CsUS3 (P63/mmc) by r2SCAN+rVV10 -> calculated density 4.87 g/cm3, atomization energy per atom 4.81 eV/atom
KNiAlF6 (C2/m) by r2SCAN+rVV10 -> calculated density 3.27 g/cm3, decomposition energy (negative if stable) 39 meV per atom, atomization energy per atom 4.84 eV/atom
Ta4Ga3C3 (P-3m1) by DFT-r2SCAN -> calculated density 11.64 g/cm3, atomization energy per atom 6.78 eV/atom, density of states at the Fermi level 0.44 per eV per atom
VSeCl (P-3m1) by r2SCAN+rVV10 -> calculated density 4.25 g/cm3, decomposition energy (negative if stable) 82 meV per atom, atomization energy per atom 4.23 eV/atom